{"compound": "metal–insulator–metal stack of a-Al2O3 between TiN(001) electrodes, with 5.2 more O atoms per nm²", "system": "interface 2", "method": "LAK", "remark": "one small model of the interface; the same calculation in HSE06 failed its lab check on electron barriers", "E_F − E_VBM of the oxide [eV]": 2.47}